Computed values

LaNiAl4Ge2 [R-3m], -2% biaxial strain parallel to (0001) | r2SCAN | average volume per atom 18.9 A^3/atom